At the r2SCAN level, NaTi2O4 in Fd-3m shows a bulk modulus K of 148 GPa.

According to r2SCAN, KW6N9 in P-62m has a net magnetization of 0.00 μB per atom.